DFT results

| formula | system | functional | result |
|---|---|---|---|
| gaseous MgBr2 | name: magnesium dibromide | ωB97M-V//ωB97X-D3(BJ) | Mg 3s share of the extra electron's orbital in the relaxed anion 62 %; Br 4p share of the extra electron's orbital in the relaxed anion 16 %; share of the extra electron's orbital in the relaxed anion that lies outside the free atoms' occupied shells 20 %; root-mean-square radius of the extra electron's orbital in the relaxed anion 2.4 Å |
| gaseous Mg(thd) | name: (2,2,6,6-tetramethyl-3,5-heptanedionato)magnesium | ωB97M-V//ωB97X-D3(BJ) | Mg 3s share of the extra electron's orbital in the relaxed anion 78 %; share of the extra electron's orbital in the relaxed anion that lies outside the free atoms' occupied shells 16 %; root-mean-square radius of the extra electron's orbital in the relaxed anion 2.4 Å |
| gaseous MgCp | name: (cyclopentadienyl)magnesium | ωB97M-V//ωB97X-D3(BJ) | Mg 3s share of the extra electron's orbital in the relaxed anion 92 %; share of the extra electron's orbital in the relaxed anion that lies outside the free atoms' occupied shells 5 %; root-mean-square radius of the extra electron's orbital in the relaxed anion 2.2 Å |